First-principles data

| compound | space group | system | theory | remark | result |
|---|---|---|---|---|---|
| rhombohedral IrSr₄O₆ | R-3c | substitutional Mn impurity at the Ir site, 1 out of 4 | r²SCAN+rVV10 | - | net spin magnetic moment per cell 6 Bohr magnetons; maximum local spin moment 2.680 Bohr magnetons |
| tetragonal UYO₄ | I4₁/amd | substitutional Pa impurity at the U site, 1 out of 4 | TM | - | net spin magnetic moment per cell 3 Bohr magnetons; maximum local spin moment 1.107 Bohr magnetons |
| tetragonal lithium peroxide (LiO) | P4₂/mnm | neutral H interstitial, simulation box of 32 atoms | DFT (PBEsol) | doubtful | net spin magnetic moment per cell 0.025 Bohr magnetons; maximum local spin moment 0.106 Bohr magnetons |
| rhombohedral bismuth ferrite | R3c | substitutional Au impurity at the Fe site, 1 out of 8 | DFT-LDA | - | net spin magnetic moment per cell 2.999 Bohr magnetons; maximum local spin moment 3.511 Bohr magnetons |
| rhombohedral CdCsN₃O₆ | R3 | neutral missing N atom, simulation box of 33 atoms | r2SCAN meta-GGA | - | net spin magnetic moment per cell 1 Bohr magnetons; maximum local spin moment 0.377 Bohr magnetons |
| tetragonal ordered In₀.₅Al₀.₅P₀.₂₅As₀.₇₅ | P-4m2 | substitutional Ge impurity at the P site, 1 out of 4 | r²SCAN+D3(BJ)-ATM | doubtful | net spin magnetic moment per cell 0.333 Bohr magnetons; maximum local spin moment 0.083 Bohr magnetons |
| beta-magnesium molybdate | C2/m | substitutional Cu impurity at the Mg site (site 1 of 2), 1 out of 4 | PBEsol+SOC | - | net spin magnetic moment per cell 0.997 Bohr magnetons; maximum local spin moment 0.616 Bohr magnetons; maximum magnitude of the site-projected orbital moment 0.104 Bohr magnetons |
| thortveitite-type indium germanate | - | substitutional Re impurity at the Ge site, 1 out of 8 | r²SCAN-L | doubtful: the moment doesn't fit the electron count, so bands are partly filled on this k-mesh | net spin magnetic moment per cell 2.215 Bohr magnetons; maximum local spin moment 1.354 Bohr magnetons |
| rhombohedral manganese carbodiimide (MnCN₂) | R-3m | substitutional Ge impurity at the N site, 1 out of 16 | r²SCAN+rVV10 | - | net spin magnetic moment per cell 1 Bohr magnetons; maximum local spin moment 4.357 Bohr magnetons |
| LiNbO3-type ZnSnO3 | R3c | Au substituting for Sn, 1 in 8 | DD-r²SCANH | - | net spin magnetic moment per cell 1 Bohr magnetons; maximum local spin moment 0.540 Bohr magnetons |
| rhombohedral Cr₂Ta₂O₁₁ | R-3m | substitutional H impurity at the O site (site 3 of 3), 1 out of 22 | r²SCAN+rVV10 | - | net spin magnetic moment per cell 1 Bohr magnetons |
| rhombohedral ordered Ga₀.₃₇₅Al₀.₆₂₅P | R3m | neutral missing Ga atom (site 3 of 3), simulation box of 48 atoms | rSCAN | doubtful: the moment doesn't fit the electron count, so bands are partly filled on this k-mesh | net spin magnetic moment per cell 0.750 Bohr magnetons; maximum local spin moment 0.303 Bohr magnetons |
| trigonal ordered Mg₀.₂₅Cd₀.₁₂₅Zn₀.₆₂₅O | P3m1 | neutral missing Zn atom (site 1 of 5), simulation box of 64 atoms | DFT (PBEsol) | doubtful: the moment doesn't fit the electron count, so bands are partly filled on this k-mesh | net spin magnetic moment per cell 1 Bohr magnetons; maximum local spin moment 0.332 Bohr magnetons |
| orthorhombic Ga₂MnSbO₈ | Cmmm | neutral missing O atom (next to 2 Ga and 1 Sb), simulation box of 24 atoms | HSE06 hybrid DFT | - | net spin magnetic moment per cell 6 Bohr magnetons; maximum local spin moment 2.758 Bohr magnetons |
| stannite Cu2CdSnSe4 | I-42m | V substituting for Cu, 1 in 8 | r2SCAN meta-GGA | doubtful: the moment doesn't fit the electron count, so bands are partly filled on this k-mesh | net spin magnetic moment per cell 3.478 Bohr magnetons; maximum local spin moment 2.508 Bohr magnetons |
| monoclinic H₄MnO₂Br₂ | C2/m | neutral missing Br atom, simulation box of 36 atoms | r2SCAN meta-GGA | not the ground state | net spin magnetic moment per cell 19.07 Bohr magnetons; maximum local spin moment 4.412 Bohr magnetons |
| trigonal ordered Mg₀.₁₂₅Cd₀.₅Zn₀.₃₇₅O | P3m1 | neutral missing Zn atom (site 1 of 3), simulation box of 48 atoms | r²SCAN+D3(BJ) | - | net spin magnetic moment per cell 1.995 Bohr magnetons; maximum local spin moment 0.635 Bohr magnetons |
| triclinic FeCuBr₂I₂ | P1 | substitutional S impurity at the I site (site 1 of 2), 1 out of 8 | r2SCAN meta-GGA | - | net spin magnetic moment per cell 1 Bohr magnetons; maximum local spin moment 3.732 Bohr magnetons |
| stannite Cu2ZnSiTe4 | I-42m | Fe substituting for Si, 1 in 4 | r2SCAN meta-GGA | - | net spin magnetic moment per cell 4 Bohr magnetons; maximum local spin moment 3.511 Bohr magnetons |
| trigonal Ti₂ZrN₃ | P-3m1 | substitutional Mn impurity at the Ti site (site 1 of 2), doped with 25% manganese | HISS | - | net spin magnetic moment per cell 0.794 Bohr magnetons; maximum local spin moment 0.975 Bohr magnetons |
| Cu2HgSiS4 | Pmn21 | As substituting for Hg, 1 in 4 | r2SCAN meta-GGA | - | net spin magnetic moment per cell 1 Bohr magnetons; maximum local spin moment 0.348 Bohr magnetons |
| SrLaAsSe | R3m | P substituting for Se, 1 in 7 | HSE06 hybrid DFT | doubtful | net spin magnetic moment per cell 0.500 Bohr magnetons; maximum local spin moment 0.090 Bohr magnetons |
| orthorhombic Na₂CsH₂F | Immm | neutral missing H atom, simulation box of 30 atoms | r²SCAN+D4 | - | net spin magnetic moment per cell 1 Bohr magnetons; maximum local spin moment 0.020 Bohr magnetons |
| thortveitite-type scandium pyrogermanate | - | substitutional Be impurity at the Ge site, 1 out of 6 | DFT (PBEsol) | - | net spin magnetic moment per cell 2 Bohr magnetons; maximum local spin moment 0.377 Bohr magnetons |